DFT (r2SCAN) run on MgTaN₂ (magnesium tantalum nitride) (P6₃/mmc) finished: density = 9.37 g/cm³, energy above competing phases = 68 meV/atom, cohesive energy = 6.11 eV/atom, states at Fermi level = 0.22 per eV per atom
DFT (r2SCAN) run on Mg₂AlNbO₆ (magnesium aluminum niobium oxide) (R3) finished: density = 4.33 g/cm³, energy above competing phases = 66 meV/atom, cohesive energy = 6.07 eV/atom